Task: estimate the r2SCAN ΔSCF on r2SCAN+rVV10 geometries result for a surface Ga atom (bonded to 3 As, and to O of the adsorbate; 0.6 Å below the adsorbate-free surface's top heavy atom) beside intact adsorbed acetic acid on clean (110)-oriented In0.5Ga0.5As surface (θ = 0.69 nm⁻²) (remark: its lab check passed, but had no case like this; the alloy is an ordered stand-in).
Answer: gallium 2p3/2 core-electron binding energy shift (ΔCEBE) from the same level in the substrate 0.14 eV, initial-state contribution to the substrate-referenced gallium 2p3/2 binding-energy shift -0.21 eV and final-state contribution to the Ga 2p3/2 core-level shift relative to the substrate peak 0.35 eV

Task: estimate the PBEsol ΔSCF on r2SCAN+rVV10 geometries result for a surface Ga atom (bonded to 3 O, and to N of the adsorbate; 0.2 Å below the adsorbate-free surface's top heavy atom; one of 3 alike) beside intact adsorbed Hf(NMe2)4 on clean β-Ga2O3(010) slab (θ = 0.73 nm⁻²) (remark: its lab check passed, but had no case like this; the surface is metastable, as it has a lower form; partly dissociated, with a bond stretched by over 18%; a bond of the surface opens).
Answer: gallium 2p3/2 core-electron binding energy shift (ΔCEBE) from the same level in the substrate -0.15 eV

Q: What does r2SCAN ΔSCF on r2SCAN+rVV10 geometries give for a surface Ga atom (bonded to 3 O, and to N of the adsorbate; 1.0 Å below the adsorbate-free surface's top heavy atom) beside the adsorbed product of the step O-H* + Ta(NtBu)(NEt2)3 → O-Ta(NtBu)(NEt2)2* + HNEt2 on OH-terminated amorphous InGaZnO4 (6.9 OH nm⁻²) (θ = 0.86 nm⁻²) (remark: its lab check passed, but had no case like this; one small patch, and a learned potential made the glass; the surface is metastable, as it has a lower form; the product may have lower forms)?
A: The gallium 2p3/2 core-electron binding energy shift (ΔCEBE) from the same level in the substrate is 0.23 eV, the initial-state contribution to the substrate-referenced gallium 2p3/2 binding-energy shift is 0.11 eV and the final-state contribution to the Ga 2p3/2 core-level shift relative to the substrate peak is 0.12 eV.

Task: estimate the PBEsol ΔSCF on r2SCAN+rVV10 geometries result for a surface Ga atom (bonded to 3 N, and to N of the adsorbate; level with the adsorbate-free surface's top heavy atom; Ga-N 1.91 to 1.96 Å, Ga-adsorbate N 2.03 Å) beside the adsorbed product of the step NH3 → NH2* + H* (NH3 dissociates at a bond to H) on clean (10-10)-oriented GaN surface (θ = 1.01 nm⁻²) (remark: its lab check passed, but had no case like this; the product may have lower forms).
Answer: gallium 2p3/2 core-electron binding energy shift (ΔCEBE) from the same level in the substrate 0.75 eV